Simulation summary

r²SCAN run on Ca2PdCu2 [Immm] finished: V/N = 20 Å³ per atom